## gaseous CoO(OH)2, name: dihydroxooxocobalt
ωB97M-V//ωB97X-D3(BJ) results
remark: not checked against measurements
E(neutral) − E(anion) with both at the neutral equilibrium geometry: 2.35 eV
adiabatic electron affinity: 3.34 eV

## gaseous RuF4, name: ruthenium tetrafluoride
CCSD(T)//ωB97X-D3(BJ) results
remark: not checked against measurements
E(neutral) − E(anion) with both at the neutral equilibrium geometry: 4.10 eV
adiabatic electron affinity: 4.50 eV
vertical detachment energy (VDE) of the anion: 4.64 eV

## gaseous CFClBrI, name: bromochlorofluoroiodomethane
PBE0-D3(BJ)//ωB97X-D3(BJ) results
remark: not checked against measurements
E(neutral) − E(anion) with both at the neutral equilibrium geometry: 0.72 eV
adiabatic electron affinity: 1.75 eV
vertical detachment energy (VDE) of the anion: 2.78 eV

## gaseous NiClBr, name: bromochloronickel
ωB97M-V//ωB97X-D3(BJ) results
remark: not checked against measurements; not a one-electron transition, so may not be a spectrum's first strong band
E(neutral) − E(anion) with both at the neutral equilibrium geometry: 2.99 eV
vertical detachment energy (VDE) of the anion: 3.17 eV

## gaseous CBrI, name: bromoiodomethylene
PBE0-D3(BJ)//ωB97X-D3(BJ) results
remark: not checked against measurements
E(neutral) − E(anion) with both at the neutral equilibrium geometry: 1.86 eV
adiabatic electron affinity: 2.18 eV
vertical detachment energy (VDE) of the anion: 2.42 eV

## gaseous V(OiPr)2, name: diisopropoxovanadium
B2GP-PLYP-D3(BJ)//ωB97X-D3(BJ) results
remark: not checked against measurements; spin-contaminated
E(neutral) − E(anion) with both at the neutral equilibrium geometry: 0.05 eV
adiabatic electron affinity: 0.10 eV
vertical detachment energy (VDE) of the anion: 0.12 eV

## gaseous MnMe(CO)3, name: tricarbonyl(methyl)manganese
ωB97M-V//ωB97X-D3(BJ) results
remark: not checked against measurements; the double hybrid and the other functionals disagree; a ground state's spin is unsure
E(neutral) − E(anion) with both at the neutral equilibrium geometry: 1.16 eV
adiabatic electron affinity: 1.52 eV

## gaseous RuO2I, name: iododioxoruthenium
CCSD(T)//ωB97X-D3(BJ) results
remark: not checked against measurements; probably a little low, as the bonds to iodine come out too short
E(neutral) − E(anion) with both at the neutral equilibrium geometry: 3.12 eV
vertical detachment energy (VDE) of the anion: 3.40 eV